Computed values

Q: What does DFT-PBEsol give for KLiNb2Se4 (P-3m1)?
A: The computed smallest direct gap is 1.340 eV.

Q: What does DFT (r2SCAN) give for ordered Tl3Si0.5Ge0.5F7 (Cmmm)?
A: The density is 7.183 g/cm³, the mean distance to the nearest neighbour is 2.144 Å, the lattice constant a is 11.16 Å, the lattice constant b is 11.17 Å, the lattice constant c is 5.908 Å and the mean distance from Ge to its 6 nearest neighbours is 1.809 Å.

Q: What does MACE-MPA-0 (machine-learned potential) give for a neutral Au vacancy in Au2InGa2 (P63/mmc) (30-atom supercell, referenced to the pure elements)?
A: The formation energy is 1.16 eV.

Q: What does HSE06@PBE give for BeZn2S2Se (11-20) (P3m1) (7.5 Å thick layer)?
A: The electron affinity is 2.94 eV.